Simulation summary

methylated amorphous SiO2 (a model of SiOCH), with 2.8 Si-CH3 and 1.4 OH per nm², reaction [C8H18O3P]* + Ru(tmm)(CO)3 → [C8H18O3P]Ru(tmm)(CO)2* + CO (Ru(tmm)(CO)3 = tricarbonyl(trimethylenemethane)ruthenium) at a full inhibitor layer of octylphosphonic acid (bound by OctPO3H2 + OH* → PC8H18O3* + H2O; 0.7 per nm²), 1.45 nm² cell, gas at 10 Pa / transition-state theory on optB88-vdW//r2SCAN+rVV10 (remark: not checked against measurements; an unconfirmed saddle; one patch of a glass that a learned potential made; the separated products may be too high; the slab may have a lower form; with estimated vibrations) / log₁₀ of the net reaction rate per surface site (s⁻¹) at 150 °C, side reactions ignored -15.1 / log₁₀ of the net reaction rate per surface site (s⁻¹) at 250 °C, side reactions ignored -12.3 / log₁₀ of the net reaction rate per surface site (s⁻¹) at 350 °C, side reactions ignored -10.4